Simulation summary

Si [Fd3̄m], (111) cleavage with F occupying interstitial sites on the fracture plane, 1.95 F atoms/nm² (1 per 4 primitive surface cells), charge-neutral supercell, cleaved between atomic layers 2.36 Å apart; r²SCAN+rVV10 on r²SCAN geometries (remark: not checked against measurements; may depend on the slab's thickness; less certain, as the guest may lift the face's reconstruction); change in the relaxed work of separation per F atom (its segregation energy from the crystal to the new surface, negative if it embrittles) -3.03 eV; relative change in the relaxed work of separation (from the pure crystal's) -28.7 %; relaxed work of separation (both faces together) 2.35 J/m²
transition state on the gas-phase abstraction pathway from Si₂H₆ + H to SiH₃SiH₂ + H₂, reaction path with 2S+1 = 2; ωB97X-D3(BJ); Si-H distance (breaking bond) 1.57 Å; Si-H Mayer bond order (breaking bond) 0.77; H-H distance (forming bond) 1.26 Å; H-H Mayer bond order (forming bond) 0.16
gaseous Co(iPr-amd), name: (N,N'-diisopropylacetamidinato)cobalt; PBE0-D3(BJ)//ωB97X-D3(BJ) (remark: not checked against measurements); vertical ionization energy 5.92 eV; adiabatic ionization energy 5.70 eV; vertical electron affinity 0.39 eV
Ca-Hf co-doped wurtzite Al₀.₆₇Sc₀.₃₃N with 2.08% Ca and 2.08% Hf on the cation sites, 0 GPa, Al₃₀Sc₁₆HfCaN₄₈ quasirandom supercell, single configuration, one polar domain; r²SCAN+rVV10 (remark: not checked against measurements); elastic constant C11 301 GPa; elastic constant C12 150 GPa; elastic constant C13 134 GPa; elastic constant C33 198 GPa; elastic constant C44 101 GPa